Computed values

We ran PET-OMAD-S (machine-learned potential) on RuRh₂Pt₆ (space group C2/m) and found that its formation energy from the elements is 0.0 eV per atom.

We ran MS-PBEl on Ga₆AlBN₄As₄ (space group P1) (remark: doubtful: it includes the strain energy of another functional's geometry) and found that its formation energy from the elements is -0.1 eV per atom.

When RbAlSe₂ (space group C2/c) is calculated with PET-MAD-S 1.6+D3(BJ) (machine-learned potential), the formation energy from the elements is -1.4 eV per atom.

We ran PBEsol on Bi₂SSe₂ (space group Pnma) and found that its formation energy from the elements is -0.4 eV per atom.